Simulation summary

NH3 on Al/Cu-terminated η2-CuAl(001) (axis setting b < c < a) by detailed balance with unit sticking on RPBE//rev-vdW-DF2 (remark: the same calculation in rev-vdW-DF2 missed its lab check on binding energies) => log₁₀ of the desorption rate coefficient in s⁻¹ at 200 °C 8.5, log₁₀ of the desorption rate coefficient in s⁻¹ at 300 °C 9.7, log₁₀ of the desorption rate coefficient in s⁻¹ at 400 °C 10.5
Al(N(CH3)2)F2(ads) on RuAl(110) terminated by a mixed Al/Ru layer by detailed balance with unit sticking on r²SCAN+rVV10//rev-vdW-DF2 (remark: the same calculation in rev-vdW-DF2 missed its lab check on binding energies; the slab's lower magnetic state isn't used) => log₁₀ of the desorption rate coefficient in s⁻¹ at 200 °C -8.8, log₁₀ of the desorption rate coefficient in s⁻¹ at 300 °C -4.1, log₁₀ of the desorption rate coefficient in s⁻¹ at 400 °C -0.9